Calculated properties

According to optB86b-vdW, BiSe$_4$Te (P2/m, monoclinic) has a density of 6.56 g cm⁻³, a signed distance to the hull of all other phases (positive above) of 86 meV per atom and a DOS at the Fermi level of 0.49 per eV per atom.
According to r2SCAN, for its lowest face, Ti4AlSn2N2 (P-6m2) has a γ$_s$ of 0.31 J/m² and a workfunction ϕ of 4.86 eV.
According to r2SCAN+rVV10, TeW (P6$_3$/m, hexagonal) has a magnetic moment per atom of 0.00 Bohr magnetons per atom.
According to DFT (r2SCAN), tetragonal Fe3B (I-4) has a ΔE$_f$ of -0.15 eV per atom.
According to DFT (r2SCAN), a (001) slab of B$_4$Sc (P4/mbm, tetragonal) has an E$_{surf}$ of 2.03 J/m².
According to DFT (r2SCAN), FeSi-type ruthenium monosilicide (P2$_1$3, cubic) (elements: metals) has a minimum anti-site pair energy of 2.69 eV.
At the DFT (r2SCAN) level, YAsO (P4/nmm) shows a ΔE$_f$ of -2.50 eV per atom.
At the r2SCAN, against HSE06's band edges level, interstitial H (H$_{\mathrm{i}}$) in AlInO$_3$ (R$\bar{3}$, rhombohedral) shows a formation energy of H_i⁺ at the VBM relative to H$_2$ gas of -1.87 eV.